Calculated properties

Formula; Space group; System; Theory; Remark; Calculated maximum gap around the Fermi energy [eV]; Calculated E_LUMO − E_HOMO [eV]
In8Te2Se3S3; Pm; neutral Se-on-S antisite (site 2 of 3), 32-atom cell; DD-r2SCANH; -; 1.598; 1.598
MgCdZn2Te4; I-42m; Sb substituting for Te, 1 in 16; r²SCAN; -; 1.504; 0.000
AgAlSiS4; I-4; Ga substituting for Al, 1 in 5; revM06; -; 5.563; 5.563
MgZn2S3; Cm; Cd substituting for Zn, 1 in 10; GGA-PBEsol; doubtful: it relaxed to a cell whose proportions differ from the given one's by over 8%; 2.334; 2.334